At the r2SCAN level, Nb at an interstitial site (Nb_i) in hexagonal N6 Ta5 (P63/mcm) shows a QTAIM atomic charge q(Nb) of 1.54 e, a magnetic moment on the Nb atom of 0 μB, a relaxation volume of 8.6 Å³, a minimum Nb-N distance of 2.17 Å and a minimum Nb-Ta distance of 2.73 Å. According to r2SCAN, cleavage fracture on a (111) plane decorated with Nb_Co substitutional defects in cubic cobalt disilicide (Fm-3m) (fluorite-type structure, 2.05 Nb per nm² or 1 per 4 primitive cells of the plane, neutral cell, cut between atomic planes 1.53 Å apart, with Si outermost on both sides, with Nb on the relaxed surface after cleaving) has a QTAIM atomic charge q(Nb) of 0.90 e, a minimum Nb-Si distance of 2.566 Å and a Nb height above the topmost host atom of -0.40 Å. According to r2SCAN, Nb diffusing by the vacancy mechanism in cubic ruthenium monosilicide (Pm-3m) (on Ru's site, paired with a vacancy of Ru) has a QB(Nb, TS) from Bader charge analysis of 0.66 e, a transition-state niobium magnetic moment of 0 μB, a saddle-point relaxation volume of 7.7 Å³, a shortest Nb–Si separation in the transition-state geometry of 2.52 Å and a shortest Nb–Ru separation in the transition-state geometry of 2.98 Å. At the r2SCAN level, interstitially incorporated Nb in amorphous Cu50Ta50 (relaxed from the largest voids, mean over sites) (remark: a learned potential made the glass) shows a Bader charge of Nb at rest of 0.50 e, a volume assigned to niobium at rest by Bader partitioning of the charge density of 15.8 Å³, a magnetic moment of Nb at its equilibrium site of 0 μB and a dNN of Nb at its relaxed site of 2.56 Å. At the r2SCAN+rVV10 level, single Nb atom on S-deficient freestanding monolayer 1H-WS2, two neighbouring S atoms removed from the top surface (where it lands from above) shows an electrons lost by Nb according to Bader charge analysis of 0.91 e, a Hirshfeld spin moment of Nb of 0.34 μB, a net spin moment of 1 μB, a shortest Nb-W distance of 2.52 Å and a shortest Nb-S distance of 2.61 Å. At the r2SCAN level, interstitially incorporated Nb in amorphous TiSi (relaxed from the largest voids, mean over sites) (remark: a learned potential made the glass) shows a Bader charge of Nb at rest of 0.55 e, a volume assigned to niobium at rest by Bader partitioning of the charge density of 16.1 Å³, a magnetic moment of Nb at its equilibrium site of 0 μB and a dNN of Nb at its relaxed site of 2.53 Å. According to r2SCAN, Nb diffusing by the vacancy mechanism in cubic Al1 Ir1 (Pm-3m) (on Ir's site, paired with a vacancy of Ir) has a QB(Nb, TS) from Bader charge analysis of -0.24 e, a transition-state niobium magnetic moment of 1.08 μB, a saddle-point relaxation volume of 9.1 Å³, a shortest Nb–Al separation in the transition-state geometry of 2.61 Å and a shortest Nb–Ir separation in the transition-state geometry of 2.84 Å. At the r2SCAN level, interstitial Nb (Nb_i) diffusion in orthorhombic titanium monosilicide (Pnma) (axes b < c < a) shows a QB(Nb, TS) from Bader charge analysis of -0.12 e, a transition-state niobium magnetic moment of 0 μB, a saddle-point relaxation volume of 27.6 Å³, a shortest Nb–Ti separation in the transition-state geometry of 2.09 Å and a shortest Nb–Si separation in the transition-state geometry of 2.43 Å.